r2SCAN predicts that a substitutional Sc impurity at the Zr site (Sc<sub>Zr</sub>) in ordered Hf<sub>0.5</sub>Zr<sub>0.5</sub>O<sub>2</sub> [Cmmm] has a d<sub>NN</sub>(Sc–O) at q = 0 of 2.05 angstrom and a displacement of Sc from the lattice site in charge state 0 of 0.11 angstrom.